Calculated properties

When a Bi_Mo center in molybdenum phosphide (MoP) (space group P-6m2, hexagonal) (rich limits set by the pure elements or spontaneous vacancies, ignoring other compounds) is calculated with RPBE on r2SCAN geometries (remark: not checked against measurements), the dissolution energy of Bi from bulk Bi (Mo-rich) is 5.76 eV and the dissolution energy of Bi from bulk Bi (P-rich) is 4.50 eV.

When one HF molecule in GeO2 glass (at one cell's lowest site, centred 2.54 Å from the nearest atom of the undisturbed glass, closest contact H to O 1.59 Å) is calculated with PBE0-D3(BJ) on r2SCAN+rVV10 geometries (remark: not checked against measurements; a learned potential made the glass), the E_sol (vs. free gas, < 0 if bound) is -0.44 eV.

When interstitial F in MoC (space group P-6m2) (most stable site, F next to 3 Mo and 6 C, F taken from HF with release of H2) is calculated with r2SCAN (remark: not checked against measurements), the heat of solution without zero-point correction is 4.82 eV and the solution energy E_sol including zero-point energy is 4.82 eV.

When amorphous SiOₓ (x = 1.75) containing one interstitial Ni atom (charge +3, Fermi level at mid-gap, mean over cells' lowest sites) is calculated with PBEsol on r2SCAN geometries (remark: not checked against measurements; the glass is a bond-switching model; charge or spin leaves the guest in some cells; an electronic state is unsure), the formation energy in the Ni-rich limit (bulk Ni reference) is 9.17 eV and the solution energy relative to an isolated Ni atom is 3.71 eV.

We ran r2SCAN on an Ir_i center in molybdenum disilicide (MoSi2) (space group I4/mmm, tetragonal) (remark: not checked against measurements; may not be converged with the cell's size) and found that its Ir defect formation energy (reference: elemental bulk Ir) is 4.37 eV.

We ran PBEsol on r2SCAN geometries on antimony interstitial in amorphous W50Si20N30 (relaxed from the largest voids, mean over sites) (remark: not checked against measurements; a learned potential made the glass; an estimate, as the glass settled further at some sites) and found that its formation energy in the Sb-rich limit (bulk Sb reference) is 1.04 eV.

We ran PBEsol on rescaled r2SCAN geometries on one He atom captured by the Ru monovacancy in ruthenium monosilicide (RuSi) (space group Pm-3m, cubic) (He next to 8 Si and 6 Ru, including the vacancy's formation, He taken from He gas, removed Ru referred to the pure element) (remark: not checked against measurements) and found that its heat of solution without zero-point correction is 3.60 eV and its solution energy including r2SCAN zero-point energy is 3.72 eV.

When a Pt_Hf center in hafnium diboride (HfB2) (space group P6/mmm, hexagonal) (rich limits set by the pure elements or spontaneous vacancies, ignoring other compounds) is calculated with PBEsol on r2SCAN geometries (remark: not checked against measurements; may not be converged with the cell's size), the dissolution energy of Pt from bulk Pt (Hf-rich) is 5.76 eV and the dissolution energy of Pt from bulk Pt (B-rich) is 2.52 eV.

When one NH3 molecule in As2Se3 glass (at one cell's lowest site, centred 2.2 Å from the nearest atom of the undisturbed glass, closest contact N to As 2.38 Å) is calculated with rev-vdW-DF2 on r2SCAN+rVV10 geometries (remark: not checked against measurements; a learned potential made the glass; counted from a lower form of the glass), the E_sol (vs. free gas, < 0 if bound) is -0.57 eV.

When a K_Hf center in hafnium (Hf) (space group P63/mmc, hexagonal) is calculated with PBEsol on r2SCAN geometries (remark: not checked against measurements), the K defect formation energy (reference: elemental bulk K) is 3.64 eV.

When a B_i center in palladium silicide (Pd2Si) (space group P-62m, hexagonal) (most stable site, B next to 2 Si and 3 Pd, B taken from B2H6 with release of H2) is calculated with r2SCAN (remark: not checked against measurements), the heat of solution without zero-point correction is 1.13 eV and the solution energy E_sol including zero-point energy is 0.77 eV.

When an extra Rh atom in amorphous TeO2 (charge +3, Fermi level at mid-gap, mean over cells' lowest sites) is calculated with PBEsol on r2SCAN geometries (remark: not checked against measurements; a learned potential made the glass), the formation energy in the Rh-rich limit (bulk Rh reference) is 1.75 eV and the solution energy relative to an isolated Rh atom is -4.92 eV.

We ran r2SCAN on an I_i center in nickel monosilicide (NiSi) (space group Pnma, orthorhombic) (most stable site, I takes a site of Si and pushes that atom out, I next to 5 Ni and 3 Si, one Si atom moved from its own site to a site of Ni, host Ni displaced off the lattice sites, I taken from HI with release of H2) (remark: not checked against measurements; the lowest interstitial has a host atom off its site, which may take a high barrier to reach; the small cell strains the interstitial, raising its energy) and found that its heat of solution without zero-point correction is 6.97 eV and its solution energy E_sol including zero-point energy is 6.99 eV.

When P trapped at a vacancy of Si in IrSi (space group Pnma) (P next to 6 Ir and 2 Si, including the vacancy's formation, P taken from P2 gas, removed Si referred to the pure element) is calculated with RPBE on rescaled r2SCAN geometries (remark: not checked against measurements), the heat of solution without zero-point correction is -0.30 eV and the solution energy including r2SCAN zero-point energy is -0.26 eV.

We ran DD-PBE0 on r2SCAN geometries on iridium interstitial in amorphous GeO2 (charge 0, mean over cells' lowest sites) (remark: not checked against measurements; a learned potential made the glass) and found that its solution energy relative to an isolated Ir atom is -2.85 eV.

When silver interstitial in amorphous GeSe (charge +1, Fermi level at mid-gap, mean over cells' lowest sites) is calculated with r2SCAN (remark: not checked against measurements; a learned potential made the glass), the formation energy in the Ag-rich limit (bulk Ag reference) is 0.15 eV and the solution energy relative to an isolated Ag atom is -2.72 eV.

We ran RPBE on r2SCAN geometries on K on Si's site in TiSi2 (space group Fddd) (rich limits set by the pure elements or spontaneous vacancies, ignoring other compounds) (remark: not checked against measurements) and found that its dissolution energy of K from bulk K (Ti-rich) is 4.92 eV and its dissolution energy of K from bulk K (Si-rich) is 5.70 eV.

When a Rh_N center in divanadium nitride (V2N) (space group P-31m, trigonal) (the lowest of the inequivalent sites, rich limits set by the pure elements or spontaneous vacancies, ignoring other compounds) is calculated with optB86b-vdW on r2SCAN geometries (remark: not checked against measurements), the dissolution energy of Rh from bulk Rh (V-rich) is 3.01 eV and the dissolution energy of Rh from bulk Rh (N-rich) is 6.29 eV.

We ran optB86b-vdW on r2SCAN geometries on a Cr_Ti center in titanium monosilicide (TiSi) (space group Pnma, orthorhombic) (rich limits set by the pure elements or spontaneous vacancies, ignoring other compounds) (remark: not checked against measurements) and found that its dissolution energy of Cr from bulk Cr (Ti-rich) is 1.83 eV and its dissolution energy of Cr from bulk Cr (Si-rich) is 0.29 eV.

We ran r2SCAN on a Mg_Ta center in ditantalum nitride (Ta2N) (space group P-31m, trigonal) (remark: not checked against measurements) and found that its heat of solution of magnesium (references: bulk Mg and bulk Ta) is 1.03 eV.

When a Bi_C center in Ti2AlC (space group P63/mmc, hexagonal) is calculated with RPBE on r2SCAN geometries (remark: not checked against measurements), the Bi impurity formation energy, referenced to bulk Bi and diamond is 8.14 eV.

We ran r2SCAN on a Sc_Mo center in Mo3Al (space group Pm-3n, cubic) (remark: not checked against measurements) and found that its heat of solution of scandium (references: bulk Sc and bulk Mo) is 0.52 eV.

When a Mo_Ru center in Ru2Al3 (space group I4/mmm, tetragonal) (rich limits set by the pure elements or spontaneous vacancies, ignoring other compounds) is calculated with RPBE on r2SCAN geometries (remark: not checked against measurements), the dissolution energy of Mo from bulk Mo (Ru-rich) is 1.89 eV and the dissolution energy of Mo from bulk Mo (Al-rich) is 0.21 eV.

When a Mg_Ta center in tantalum diboride (TaB2) (space group P6/mmm, hexagonal) is calculated with optB86b-vdW on r2SCAN geometries (remark: not checked against measurements), the heat of solution of magnesium (references: bulk Mg and bulk Ta) is 0.38 eV.